6H-silicon carbide (P63mc, #186), (11-20) slab / HSE06, as a correction to r2SCAN+rVV10 / HSE06 ionization potential: 6.49 eV / E_vac − E_CBM (HSE06, most stable face): 3.57 eV; vs lab value: SiC (6H, P63mc): electron affinity 3.8 eV; SiC (cubic, F-43m): ionisation energy 7 eV (photoemission threshold)
MgMnF5 (C2/c), (001) surface / HSE06, as a correction to r2SCAN+rVV10 (remark: the crystal distorts in a learned potential) / HSE06 ionization potential: 9.22 eV / E_vac − E_CBM (HSE06, most stable face): 6.14 eV